[DFT-r2SCAN] V_Si near the polar-face nitrided SiO2–4H-SiC interface, 5.8 Å into the 4H-SiC from interface 1, the Si face, (0001), of 4H-SiC against nitrided SiO2, at a site bonded to 4 C, Fermi level at the VBM of 4H-SiC, against Si (remark: one site in one model; the defect moves or rebonds away from this site; not checked against measurements): ΔEf, charge state +2 = 4.15 eV, ΔEf, charge state 0 = 6.69 eV
[rev-vdW-DF2] cyclo[CCHCHCHCH] on Ir(111) + 3.9 N/nm², 1.03 nm² cell (remark: this method missed its lab check on clean surfaces): formation energy relative to CH4(g) and H2(g) = 5.17 eV, adsorption energy penalty vs. the clean surface (positive = weaker binding) = 0.40 eV
[r²SCAN+rVV10//rev-vdW-DF2] CH3CHOH adsorbed on Mo(110) precovered with 1.7 PhEt per nm², 1.75 nm² cell, PhEt: ethylbenzene (remark: the same calculation in rev-vdW-DF2 missed its lab check on clean surfaces; the search may have missed a lower arrangement of the layer): formation energy (gas-phase references: CH4, H2O, H2) = 1.29 eV